Calculated properties

a collision-limit estimate on r²SCAN-D4//PBE0-D3(BJ) run on gas-phase reaction Hf(MeCp)Me3 → Hf(MeCp)Me2 + Me (remark: not checked against measurements) finished: log₁₀ of the upper-bound high-pressure-limit rate coefficient in s⁻¹ at 200 °C = -15.3, log₁₀ of the upper-bound high-pressure-limit rate coefficient in s⁻¹ at 300 °C = -9.4, log₁₀ of the upper-bound high-pressure-limit rate coefficient in s⁻¹ at 400 °C = -5.3
a collision-limit estimate on ωB97M-V//PBE0-D3(BJ) run on gas-phase reaction Zr(NMe2)3(iPr-amd) → Zr(NMe2)3 + iPr-amd, iPr-amd: N,N'-diisopropylacetamidinato (remark: not checked against measurements) finished: log₁₀ of the upper-bound high-pressure-limit rate coefficient in s⁻¹ at 200 °C = -29.7, log₁₀ of the upper-bound high-pressure-limit rate coefficient in s⁻¹ at 300 °C = -20.8, log₁₀ of the upper-bound high-pressure-limit rate coefficient in s⁻¹ at 400 °C = -14.6
a collision-limit estimate on ωB97M(2)//PBE0-D3(BJ) run on gas-phase reaction [Be(NH2)2]2 → 2 Be(NH2)2 (remark: not checked against measurements) finished: log₁₀ of the upper-bound high-pressure-limit rate coefficient in s⁻¹ at 200 °C = -3.7, log₁₀ of the upper-bound high-pressure-limit rate coefficient in s⁻¹ at 300 °C = 0.2, log₁₀ of the upper-bound high-pressure-limit rate coefficient in s⁻¹ at 400 °C = 2.9
a collision-limit estimate on ωB97M(2)//PBE0-D3(BJ) run on gas-phase reaction B(SiMe3)Cl2 → BCl2 + SiMe3 (remark: not checked against measurements) finished: log₁₀ of the upper-bound high-pressure-limit rate coefficient in s⁻¹ at 200 °C = -23.2, log₁₀ of the upper-bound high-pressure-limit rate coefficient in s⁻¹ at 300 °C = -16.0, log₁₀ of the upper-bound high-pressure-limit rate coefficient in s⁻¹ at 400 °C = -10.9
a collision-limit estimate on ωB97M-V//PBE0-D3(BJ) run on gas-phase reaction GaMe2(NH2) → GaMe2 + NH2 (remark: not checked against measurements) finished: log₁₀ of the upper-bound high-pressure-limit rate coefficient in s⁻¹ at 200 °C = -24.9, log₁₀ of the upper-bound high-pressure-limit rate coefficient in s⁻¹ at 300 °C = -17.4, log₁₀ of the upper-bound high-pressure-limit rate coefficient in s⁻¹ at 400 °C = -12.2
a collision-limit estimate on ωB97M(2)//PBE0-D3(BJ) run on gas-phase reaction SEt → S + Et (remark: not checked against measurements) finished: log₁₀ of the upper-bound high-pressure-limit rate coefficient in s⁻¹ at 200 °C = -16.1, log₁₀ of the upper-bound high-pressure-limit rate coefficient in s⁻¹ at 300 °C = -10.2, log₁₀ of the upper-bound high-pressure-limit rate coefficient in s⁻¹ at 400 °C = -6.2
a collision-limit estimate on CCSD(T)//PBE0-D3(BJ) run on gas-phase reaction InH3(AsH3) → InH3 + AsH3 (remark: not checked against measurements) finished: log₁₀ of the upper-bound high-pressure-limit rate coefficient in s⁻¹ at 200 °C = 12.3, log₁₀ of the upper-bound high-pressure-limit rate coefficient in s⁻¹ at 300 °C = 12.8
a collision-limit estimate on ωB97M-V//PBE0-D3(BJ) run on gas-phase reaction ReO3(OMe) → ReO3 + OMe (remark: not checked against measurements) finished: log₁₀ of the upper-bound high-pressure-limit rate coefficient in s⁻¹ at 200 °C = -23.8, log₁₀ of the upper-bound high-pressure-limit rate coefficient in s⁻¹ at 300 °C = -16.4, log₁₀ of the upper-bound high-pressure-limit rate coefficient in s⁻¹ at 400 °C = -11.2
a collision-limit estimate on r²SCAN-D4//PBE0-D3(BJ) run on gas-phase reaction AsMe2I → AsMe2 + I (remark: not checked against measurements) finished: log₁₀ of the upper-bound high-pressure-limit rate coefficient in s⁻¹ at 200 °C = -7.6, log₁₀ of the upper-bound high-pressure-limit rate coefficient in s⁻¹ at 300 °C = -3.5, log₁₀ of the upper-bound high-pressure-limit rate coefficient in s⁻¹ at 400 °C = -0.6
a collision-limit estimate on CCSD(T)//PBE0-D3(BJ) run on gas-phase reaction MoO2F2 → MoOF2 + O (remark: not checked against measurements) finished: log₁₀ of the upper-bound high-pressure-limit rate coefficient in s⁻¹ at 200 °C = -49.4, log₁₀ of the upper-bound high-pressure-limit rate coefficient in s⁻¹ at 300 °C = -37.6, log₁₀ of the upper-bound high-pressure-limit rate coefficient in s⁻¹ at 400 °C = -29.3
a collision-limit estimate on r²SCAN-D4//PBE0-D3(BJ) run on gas-phase reaction PH2(OMe) → PH2 + OMe (remark: not checked against measurements) finished: log₁₀ of the upper-bound high-pressure-limit rate coefficient in s⁻¹ at 200 °C = -14.6, log₁₀ of the upper-bound high-pressure-limit rate coefficient in s⁻¹ at 300 °C = -8.9, log₁₀ of the upper-bound high-pressure-limit rate coefficient in s⁻¹ at 400 °C = -4.8
a collision-limit estimate on r²SCAN-D4//PBE0-D3(BJ) run on gas-phase reaction TaEt2 → TaEt + Et (remark: not checked against measurements) finished: log₁₀ of the upper-bound high-pressure-limit rate coefficient in s⁻¹ at 200 °C = -12.8, log₁₀ of the upper-bound high-pressure-limit rate coefficient in s⁻¹ at 300 °C = -7.1, log₁₀ of the upper-bound high-pressure-limit rate coefficient in s⁻¹ at 400 °C = -3.1
a collision-limit estimate on ωB97M(2)//PBE0-D3(BJ) run on gas-phase reaction ZrCl2(NH2)2 → ZrCl2(NH2) + NH2 (remark: not checked against measurements) finished: log₁₀ of the upper-bound high-pressure-limit rate coefficient in s⁻¹ at 200 °C = -27.8, log₁₀ of the upper-bound high-pressure-limit rate coefficient in s⁻¹ at 300 °C = -19.9, log₁₀ of the upper-bound high-pressure-limit rate coefficient in s⁻¹ at 400 °C = -14.4
a collision-limit estimate on ωB97M-V//PBE0-D3(BJ) run on gas-phase reaction [Ag(Me-amd)]2 → 2 Ag(Me-amd), Me-amd: N,N'-dimethylacetamidinato (remark: not checked against measurements; unsure, as CCSD(T) disagrees) finished: log₁₀ of the upper-bound high-pressure-limit rate coefficient in s⁻¹ at 200 °C = -10.2, log₁₀ of the upper-bound high-pressure-limit rate coefficient in s⁻¹ at 300 °C = -4.7, log₁₀ of the upper-bound high-pressure-limit rate coefficient in s⁻¹ at 400 °C = -0.8
a collision-limit estimate on PBE0-D3(BJ) run on the gas-phase reaction VCl3(SH) → VCl3 + SH (remark: not checked against measurements) finished: log₁₀ of the upper-bound high-pressure-limit rate coefficient in s⁻¹ at 200 °C = -6.7, log₁₀ of the upper-bound high-pressure-limit rate coefficient in s⁻¹ at 300 °C = -2.5, log₁₀ of the upper-bound high-pressure-limit rate coefficient in s⁻¹ at 400 °C = 0.4
a collision-limit estimate on ωB97M-V//PBE0-D3(BJ) run on the gas-phase reaction [GeBr2]2 → 2 GeBr2 (remark: not checked against measurements) finished: log₁₀ of the upper-bound high-pressure-limit rate coefficient in s⁻¹ at 200 °C = 9.9, log₁₀ of the upper-bound high-pressure-limit rate coefficient in s⁻¹ at 300 °C = 11.5, log₁₀ of the upper-bound high-pressure-limit rate coefficient in s⁻¹ at 400 °C = 12.6